DFT results

According to HSE06, a K interstitial in baddeleyite (zirconium(IV) oxide) (remark: a lower state may be missing; the carriers may be the host's own; a further charge may be stable; this method missed its lab check) has a highest stable defect charge state of 1 e and a lowest charge state that is stable of 0.00 e.